At the HSE06 level, zeta′-SnAu5 shows a theoretical E_gap of 0.0 eV. Experiment gives it a band gap of 0 eV (a metal, no gap).
At the LDA level, hcp lutetium shows a theoretical E_gap of 0.0 eV. Experiment gives it a band gap of 0 eV (a metal, no gap).
At the BLYP level, In2Rh (space group Fm-3m) shows a theoretical E_gap of 0.0 eV.
At the PBEsol level, SnPb2MgS4 (space group C2/m) shows a theoretical E_gap of 0.3 eV.